DFT-r2SCAN gives a P atom occupying a Si lattice site paired with a vacant C site in 4H-SiC (P6_3mc) (4H phase, charge state -1, on the C site coordinated by 4 Si at 1.89 Å and the Si site coordinated by 4 C at 1.89 to 1.90 Å) (remark: such values missed their lab check) a mean C 1s BE shift vs. defect-free bulk in the initial-state approximation (2 atoms 2.4 Å from the defect centre, lower-valued of 2 groups at this distance) of 0.15 eV, an initial-state C 1s core-level shift (CLS, binding-energy scale) from pristine bulk for one atom in the shell 2.4 Å from the defect center, higher in value of the shell's 2 site classes of 0.33 eV, a mean C 1s BE shift vs. defect-free bulk in the initial-state approximation (2 atoms 3.1 Å from the defect centre, lower-valued of 2 groups at this distance) of -0.48 eV, an initial-state C 1s core-level shift (CLS, binding-energy scale) from pristine bulk for one atom in the shell 3.1 Å from the defect center, higher in value of the shell's 2 site classes of -0.08 eV, an initial-state C 1s core-level binding energy shift relative to the pristine crystal for an atom 3.2 Å from the defect center of -0.11 eV and an average change in carbon 1s binding energy from its perfect-crystal value for 2 atoms 3.3 Å from the defect center (initial-state approximation) of -0.56 eV.